Task: estimate the DFT-r2SCAN result for an O atom (bonded to 1 In, 1 Ga and 2 Zn; 3.36 Å from the defect) (the higher in shift of 2 such) at an O vacancy (charge 0; the missing O was bonded to 2 In and 1 Zn; nearest metals Zn at 1.7 Å, In at 1.9 Å, In at 2.4 Å, Zn at 2.9 Å and Zn at 3.1 Å) in amorphous InGaZnO4 (cooled at 270 K/ps) (remark: not checked against measurements; a learned potential made the glass; with the core hole its sign may differ).
Answer: O 1s BE shift (initial state only) vs. mean O BE of the defect-free film 0.21 eV and change in the atom's initial-state O 1s binding energy on introducing the defect -0.37 eV

Task: estimate the r²SCAN+rVV10 result for the band of the Si-O stretch of OH bonded to Si (mixed with the bend of OH bonded to Si; motion of the slab's own bonds; 4 modes per cell) at the reacting site before the step O-H* + InMe3 → O-InMe2* + CH4 on SiO2(101) (α-cristobalite, 4.9 single silanols/nm²) (1.6 nm² cell) (remark: such values missed their lab check in r2SCAN+rVV10).
Answer: intensity-weighted mean harmonic frequency 915 cm^-1 and harmonic band position after H → D exchange 868 cm^-1

Task: estimate the r²SCAN+rVV10 result for the reaction Hf-O + H2O → Hf-OH + H-O of one molecule with one Hf-O bond in HfO2 with an amorphous structure (at one 2.21 Å bond picked as typical, with the attacked Hf bonded to 6 O, and the leaving O to 4 Hf at angles of 92°, 97° and 121° to the bond) (remark: barely checked against measurements; a learned potential made the glass; other bonds change too; probably about 0.2 eV too low, to judge by coupled cluster on molecules; the search is unsure in glasses with a metal).
Answer: saddle-point energy (isolated molecule + pristine glass taken as zero) 1.32 eV and energy barrier relative to the most stable pre-reaction complex at the bond 0.47 eV